Simulation summary

Task: estimate the r2SCAN meta-GGA result for a δ-H<sub>2</sub>Ti(110) slab [Fm-3m, cubic] (10.8 Å film).
Answer: work function 3.13 eV

Q: What does GGA-PBEsol give for GeTiW [P-62m, hexagonal]?
A: The volume is 15.4 Å³ per atom.

Task: estimate the r2SCAN meta-GGA result for a neutral Zn vacancy (site 1 of 3) in Zn3TeO6 [R3] (40-atom cell).
Answer: net spin moment of the cell 2 μB and largest spin moment on one atom 0.255 μB

Task: estimate the GGA-PBE result for a C<sub>2</sub>SiW(11-20) slab [R3m, rhombohedral] (4.7 Å film).
Answer: surface energy 1.90 J/m²

Task: estimate the RPBE result for the (110) surface of rock-salt LiCl [Fm-3m] (3.6 Å film).
Answer: electron affinity 1.75 eV

Q: What does r2SCAN meta-GGA give for a tetragonal AsFe<sub>2</sub>(100) slab (7.3 Å film) (remark: doubtful: it includes the strain energy of another functional's geometry)?
A: The surface energy is 1.13 J/m².

Q: What does r2SCAN meta-GGA give for a sheet of SnGeSe4?
A: The lattice constant a is 3.722 Å, the lattice constant b is 6.462 Å, the mean distance to the nearest neighbour is 2.603 Å, the height between the outermost atoms is 3.099 Å and the mean distance from Se to its 3 nearest neighbours is 2.642 Å.

Task: estimate the CHGNet 0.3.0 (machine-learned potential) result for a HfO<sub>4</sub>W(010) slab [Cmmm, orthorhombic] (14.0 Å film).
Answer: surface energy 0.66 J/m²

Task: estimate the HSE06@PBE result for a beta-Ge<sub>3</sub>N<sub>4</sub>(0001) slab [P6<sub>3</sub>/m, hexagonal] (4.6 Å film).
Answer: ionization potential 6.91 eV

Task: estimate the GGA-PBEsol result for the (10-10) surface of wurtzite MgTe [P63mc] (11.9 Å film).
Answer: electron affinity 3.43 eV

Q: What does GGA-PBE give for a MgO(110) slab (10.5 Å film)?
A: The mean distance to the nearest neighbour is 2.067 Å, the distance between the film's outermost nuclei is 8.932 Å and the shortest distance between two atoms is 2.020 Å.

Task: estimate the mBJ result for N<sub>8</sub>Si<sub>3</sub>Sn<sub>3</sub> [P-6, hexagonal].
Answer: computed widest gap near the Fermi level 2.533 eV and computed gap between filled and empty levels 2.533 eV